Calculated properties

According to PBEsol, NaMnSb [P4/nmm] (under uniaxial strain of +2% in the [110] direction) has an a of 4.350 Å, a c-axis lattice parameter of 7.364 Å, a theoretical density of 4.761 g/cm^3, a mean NN distance of 2.857 Å, a shortest Sb–X distance (X in the first shell) of 2.691 Å and a maximum distance from Sb to its first-shell neighbors of 2.691 Å. Experimentally, unstrained NaMnSb (Cu2Sb type, P4/nmm) has a density of 4.39 g/cm³ (measured density). Experimentally, unstrained NaMnSb (P4/nmm) has a = 4.478, c = 7.555 Å (neutron powder diffraction).